Calculated properties

Formula & Space group & observed & Theory & Remark & Formation energy [eV atom⁻¹] \\
\hline
copper telluride (Cu3Te2) & P4mm, no. 99 & - & optB88-vdW & - & -0.02 \\
Sr3STe2 & I4/mmm, no. 139 & - & LDA & - & -2.01 \\
CdAgBi & P63mc & - & HSE06 & - & 0.07 \\
cerium copper oxide (Ce2CuO4) & Cmce, no. 64 & - & r2SCAN & - & -2.81 \\
titanium molybdenum silicide (TiMo3Si2) & Fmm2, no. 42 & - & HSE06 & - & -0.45 \\
strontium platinum arsenide (SrPtAs2) & P2/m, no. 10 & - & HSE06 & - & -0.96 \\
chalcopyrite copper indium selenide & - & formation enthalpy -200 kJ/mol & HSE06 & doubtful: it includes the strain energy of another functional's geometry & -0.59 \\
Hg4CdS3Se2 & I4mm & - & HSE06 & - & -0.15 \\
strontium zinc tungsten oxide (SrZnW2O8) & I-4, no. 82 & - & HSE06 & doubtful: it includes the strain energy of another functional's geometry & -2.19 \\
Cs2SCl4Br2 & I4/mmm, no. 139 & - & r2SCAN & - & -1.18 \\
HfTaCS & P-6m2, no. 187 & - & r2SCAN & - & -1.19 \\
Sc4SnC2Se & P-6m2, no. 187 & - & PBEsol & - & -0.99 \\